Q: What does DFT (r2SCAN) give for a neutral Cu interstitial in SrMgCu10 (Pmmm) (24-atom cell)?
A: The max. displacement of host atoms is 2.382 Å.

Task: estimate the DFT (r2SCAN) result for the neutral point defect H_{i} in YRuPdSi2 (No. 119) (25-atom cell).
Answer: max. displacement of host atoms 0.089 Å

Q: What does DFT (r2SCAN) give for the neutral point defect B_{i} in WPdNi2Ge2 (No. 99) (24-atom cell)?
A: The max. displacement of host atoms is 0.308 Å.

Task: estimate the DFT-PBEsol result for the neutral point defect Si_{i} in Sr2Pt4Al3Si (No. 21) (30-atom cell).
Answer: max. displacement of host atoms 0.532 Å

Q: What does DFT (r2SCAN) give for the neutral point defect V_{S} (5-fold site) in La4MnOS6 (No. 186) (24-atom cell) (remark: not the ground state; doubtful: the run may have ended in a false, metastable or unconverged electronic or spin state)?
A: The max. displacement of host atoms is 0.306 Å.

Task: estimate the DFT (r2SCAN) result for the neutral point defect N_{i} in Sc8C3Se3O (No. 166) (30-atom cell).
Answer: max. displacement of host atoms 0.295 Å

Task: estimate the DFT (r2SCAN) result for the neutral point defect Sb_{i} in ordered In0.75Ga0.25Sb (No. 5) (24-atom cell) (remark: doubtful: a label or description may not fit the structure that was computed).
Answer: max. displacement of host atoms 2.708 Å

Task: estimate the hybrid DFT (HSE06) result for the neutral point defect Zn_{i} in CdZn3S3Te (No. 160) (32-atom cell).
Answer: max. displacement of host atoms 1.454 Å

Q: What does DFT (r2SCAN) give for the neutral point defect B_{i} in Ca2MgGa3Al4 (No. 115) (30-atom cell)?
A: The max. displacement of host atoms is 0.760 Å.

Task: estimate the DFT (r2SCAN) result for a neutral N interstitial in YNi4In (F-43m) (24-atom cell).
Answer: max. displacement of host atoms 0.468 Å

Task: estimate the DFT (r2SCAN) result for the neutral point defect Sn_{i} in ordered Sn0.375Ge0.5625Si0.0625 (No. 8) (32-atom cell).
Answer: max. displacement of host atoms 2.622 Å

Task: estimate the DFT (r2SCAN) result for the neutral point defect La_{i} in La6IrO12 (No. 148) (38-atom cell).
Answer: max. displacement of host atoms 0.504 Å